Simulation summary

## K3BP2 (C2/c)
PBEsol results
relative permittivity ε_r (electronic contribution, averaged over directions): 4.479
isotropically averaged refractive index n(λ → ∞): 2.116

## Ca4Mg2Te5S (C2/m)
PBEsol results
relative permittivity ε_r (electronic contribution, averaged over directions): 7.144
isotropically averaged refractive index n(λ → ∞): 2.673

## KBrF2 (#12)
PBEsol results
relative permittivity ε_r (electronic contribution, averaged over directions): 2.217
isotropically averaged refractive index n(λ → ∞): 1.489

## MgCu2SiSe4 (Pmn21), +2.4% uniaxial strain along [010], other dimensions held
r²SCAN results
remark: doubtful
relative permittivity ε_r (electronic contribution, averaged over directions): 7.049
isotropically averaged refractive index n(λ → ∞): 2.655

## Cs2LaBiTe4 (#10)
r2SCAN+D4 results
relative permittivity ε_r (electronic contribution, averaged over directions): 7.146
isotropically averaged refractive index n(λ → ∞): 2.673

## BaCa2SeO6 (#148), (0001) biaxial strain, ε = +1%
r2SCAN+D4 results
relative permittivity ε_r (electronic contribution, averaged over directions): 3.556
isotropically averaged refractive index n(λ → ∞): 1.886
Δn (n_e − n_o): -0.015

## HfAuAl (#216)
PBEsol results
remark: doubtful
relative permittivity ε_r (electronic contribution, averaged over directions): 21.27
isotropically averaged refractive index n(λ → ∞): 4.612

## BaSrSc2Te6 (#8)
r²SCAN results
relative permittivity ε_r (electronic contribution, averaged over directions): 8.188
isotropically averaged refractive index n(λ → ∞): 2.861